DFT results

crystal; space group; case; method; volume [Å³ per atom]
CaIn2O4; Fd-3m; -3.6% biaxial strain in the (001) plane; r²SCAN+rVV10; 13.8
triclinic In3Ga3SeS2Te3; P1, no. 1; -; HSE06+D3; 29.7